PET-OMat-S+D3(BJ) (machine-learned potential) predicts that Be4IBr6Cl [#6] (1 + 1 superlattice) has a K0 of 10 GPa.
PET-OMat-S (machine-learned potential) gives WMoN2 [#156] (2 + 2 superlattice) a K0 of 368 GPa.